DFT results

We ran MACE-MPA-0 (machine-learned potential) on SrMg5P4 [P-3m1] (remark: without LO-TO splitting) and found that its top optical phonon is 321 cm-1.

When La₂Rh₂Ga [Cmce, no. 64] is calculated with DFT (r2SCAN), the computed band gap is 0.00 eV.

When B₅N₄P [I-4m2, no. 119] is calculated with hybrid DFT (HSE06), the computed band gap is 1.26 eV.

We ran rev-vdW-DF2 on Sn4S4TeSe3 [Pm] and found that its density of states within about 0.4 eV of the Fermi level is 0.139 states/eV per atom and its energy of mixing from SnSSe and SnSTe in the Pmc21 structure is 7.732 meV/atom.

We ran DFT (r2SCAN) on SrCa₅Se₆ [C2/m, no. 12] and found that its lattice constant a is 7.342 Å, its lattice constant b is 12.72 Å and its lattice constant c is 7.341 Å.

When Sn₂S₃Te [Pmc2₁, no. 26] is calculated with MACE-MPA-0 (machine-learned potential) (remark: doubtful: it includes the strain energy of another functional's geometry), the energy of formation is -0.29 eV/atom.

We ran PET-MAD-S 1.6 (machine-learned potential) on the point defect Te_Se (site 3 of 4) in Mo₃ReS₄Se₄ [P3m1, no. 156] (1-in-12 replacement) (remark: doubtful: it includes the strain energy of another functional's geometry) and found that its substitution energy is 0.82 eV.

We ran DFT (PBEsol) on Zr2FeZn [Cmmm] and found that its volume is 16.7 Å³/atom.

We ran HISS+SOC on the point defect Ga_Si (site 2 of 3) in BaSi₆ [Cmcm, no. 63] (1-in-36 replacement) and found that its density of states within about 0.4 eV of the Fermi level is 0.218 states/eV per atom.

When TaWS2Se2 [Cm] is calculated with rVV10, the density of states within about 0.2 eV of the Fermi level is 0.498 states/eV per atom, the shear modulus (Hill average) is 31.43 GPa, the Young's modulus (Hill average) is 78.88 GPa and the Poisson's ratio (Hill average) is 0.255.

When a (10-10)-oriented film of La₆GaSb₂ (~15 Å thick, indexed on the ordered crystal's axes, outermost La replaced by Lu) is calculated with DFT (r2SCAN), the work function is 2.97 eV.

When the (100) surface of Ti₈Ta [I4/mmm, no. 139] (t_film = 8.7 Å) is calculated with r2SCAN+D3(BJ), the computed band gap is 0.00 eV.

When the point defect Naᵢ[0] in Rb₃NaBe₂F₈ [P-3m1, no. 164] (28-atom supercell, elemental reference states) is calculated with hybrid DFT (HSE06) (remark: doubtful: it includes the strain energy of another functional's geometry), the defect formation energy is 3.08 eV.

We ran DFT (r2SCAN) on PtTe₅ [P2/m, no. 10] and found that its lattice constant a is 5.212 Å, its lattice constant b is 4.129 Å, its lattice constant c is 8.401 Å, its density is 7.651 g/cm³, its mean distance to the nearest neighbour is 2.776 Å and its mean distance from Pt to its 6 nearest neighbours is 2.727 Å.

We ran DFT (r2SCAN) on Cs₅HBr₄ [I4/mmm, no. 139] and found that its volume is 46.9 Å³/atom.

We ran hybrid DFT (HSE06) on the (110) surface of La₃Pt₂Cu₄ [C2/m, no. 12] (t_film = 7.9 Å) and found that its computed band gap is 0.00 eV.